Calculated properties

compound & space group & system & method & remark & result & experiment \\
\hline
NbTiSr$_{2}$O$_{6}$ & I4/m, No. 87 & - & SevenNet-0 (machine-learned potential) & - & average volume per atom 12.9 Å^3/atom & - \\
Ni$_{5}$Pt$_{2}$Fe & P4/mmm, No. 123 & (001)-plane biaxial strain: +1.5%, cell clamped out of plane & PBEsol & - & near-Fermi-level density of states (DOS, window half-width ≈ 0.2 eV) 1.290 states/eV per atom; near-E$_{F}$ spin polarization -60.04 %; max. atomic spin moment m$_{s}$ 2.951 μB; energy difference ΔE with respect to the unstrained lattice 7.690 meV atom⁻¹; average in-plane normal stress (+ tensile, − compressive) 6.966 GPa & - \\
RuPdSi$_{2}$ & P2$_{1}$/m, No. 11 & biaxial ε$_{∥}$ = +1%, (001) plane & MACE-MPA-0 (machine-learned potential) & - & energy difference ΔE with respect to the unstrained lattice 2.346 meV atom⁻¹; average in-plane normal stress (+ tensile, − compressive) 2.594 GPa & - \\
ZrSeTe & P3m1, No. 156 & - & PBE+D3(BJ) & - & ΔH$_{f}$ -1.11 eV per atom & - \\
MoCoSi$_{2}$ & P4/mmm, No. 123 & - & PET-OMat-S (machine-learned potential) & - & K$_{0}$ 200 GPa & - \\
wurtzite ZnSe & P6$_{3}$mc, No. 186 & - & r2SCAN & - & calculated E$_{g}$ (direct) 1.923 eV & band gap 2.8 eV (wurtzite, 300 K, direct) \\
NbTaLi$_{2}$O$_{6}$ & R3, No. 146 & biaxial ε$_{∥}$ = +1.5%, (0001) plane & PBE & doubtful & average electron effective mass 1.42 m_e & - \\
Sn$_{4}$SSe$_{3}$ & Pm, No. 6 & - & rev-vdW-DF2 & - & average electron effective mass 0.17 m_e & - \\